DFT results

[MACE-MPA-0 (machine-learned potential)] tetragonal RuCoNiSi6 (No. 107) (remark: without LO-TO splitting): highest zone-center phonon = 360 cm-1
[LDA] trigonal AgCu5Cl6 (No. 156): lattice constant a = 3.674 Å, lattice constant c = 19.03 Å, density = 4.762 g/cm³, mean distance to the nearest neighbour = 2.254 Å, shortest distance from Cl to its first shell of neighbours = 2.219 Å, longest distance from Cl to its first shell of neighbours = 2.435 Å
[PET-OMat-S (machine-learned potential)] TiMoC (P3m1), -1.2% biaxial strain in the (10-10) plane: volume = 13 Å³/atom
[PBE] Zn3SSe2 (P3m1): formation energy = -0.7 eV/atom
[PBE+D3(BJ)] VPtSSe3 (P3m1), -3% biaxial strain in the (0001) plane: volume = 19 Å³/atom
[PET-OMat-S (machine-learned potential)] monoclinic W2TeO9 (No. 8): highest zone-centre vibration of the computed cell = 992.4 cm⁻¹, energy relative to the Cmmm order = -6.271 meV/atom
[PBEsol+D3(BJ)] trigonal Ag2CdSn (No. 156): density of states within about 0.2 eV of the Fermi level = 0.352 states/eV per atom, mean Fermi velocity = 8.837 10⁵ m/s
[PBEsol] monoclinic Na6LiAgS4 (No. 12), (010) biaxial strain, ε = -1%: longest distance from Na to its first shell of neighbours = 3.525 Å, strain normal to the (010) plane = 0.972 %
[PBEsol] Mg2SnGeO6 (R3): lowest optical phonon at the zone centre (negative if imaginary) = 202.2 cm⁻¹
[LDA] tetragonal SnSrTi2O6 (No. 99): calculated smallest direct gap = 2.147 eV
[MACE-MPA-0 (machine-learned potential)] orthorhombic ordered Ga0.125Al0.875 (No. 65): volume = 17 Å³/atom
[PBE] ZnGeN2 (R-3m): lowest optical phonon at the zone centre (negative if imaginary) = 116.8 cm⁻¹
[SevenNet-l3i5 (machine-learned potential)] cubic Mn2SiO4 (No. 227) (remark: not the ground state): bulk modulus = 171 GPa [experimental value: Mn2SiO4 (Pnma): bulk modulus 128 GPa (298 K, isothermal)]
[rev-vdW-DF2] trigonal GeY2Sb2Te7 (No. 156): volume = 32 Å³/atom
[PBE] MoP (P-6m2), at 10 GPa: change in volume = -4.148 %
[PBE0@PBE] rhombohedral ordered In0.5Ga0.5AlO3 (No. 146): calculated band gap = 5.3 eV